Compound & Symmetry & System & Method & Result \\
\hline
SnZnCTe & I2$_1$2$_1$2$_1$, No. 24 & -1% (001) biaxial strain & PBE & strain energy 1.759 meV atom⁻¹; mean in-plane normal stress in the tension-positive convention -1.264 GPa \\
SbVS$_4$ & P$\bar{6}$m2, No. 187 & - & rev-vdW-DF2 & magnetic moment per atom 0.12 μ_B/atom \\